Calculations on the reaction Rh(EtCp)(chd)* + O* → Rh(chd)* + cyclo[C(CH2CH3)(O)CHCHCHCH]* on Rh(211) (chd: 1,3-cyclohexadiene) with rev-vdW-DF2 (remark: this method puts whole depositions too far uphill) yield a reaction energy with each species adsorbed separately of -0.65 eV.
With ωB97M-V//r2SCAN+rVV10, we obtain for the reaction N-H* + SiMe3(NMe2) → N-SiMe3* + HNMe2 (first ligand exchange) on (10-10) surface of β-Si3N4 covered by 4.5 NH2 and 4.5 NH per nm² (1.32 nm² supercell) (remark: not checked against measurements) an E_ads before reaction (negative = bound) of -0.79 eV, a reaction energy ΔE, separated reactants → separated products of -0.12 eV, a reaction energy from separated reactants to separated products, best site found of -0.23 eV, a reaction energy ΔE, separated reactants → adsorbed products (before desorption) of -0.61 eV and a product desorption energy of 0.49 eV.
With DFT-r2SCAN, we obtain for K interstitial in a-CaMgSi2O6 (charge q = 0, average of all cells) (remark: a learned potential made the glass; charge or spin leaves the guest in some cells) an atoms-in-molecules charge of K in the pre-migration state of 0.83 e, a total spin magnetic moment at the initial NEB endpoint of 1 Bohr magnetons, a nearest-neighbor distance of K in the initial state of migration of 2.59 Å and an E_strain of the glass (initial state of migration) of 0.94 eV.
Calculations on interstitial nitrogen in alpha-quartz SiO2 (space group P3221, #154) (charge -1, atom: Si with 3 O at 1.62 to 1.63 Å and 1 N at 1.70 Å, 1.7 Å from the defect) with DFT-r2SCAN yield a ground-state partial charge on silicon from Bader analysis of 3.19 e and a Bader charge difference Δq of Si (defective minus pristine crystal) of -0.04 e.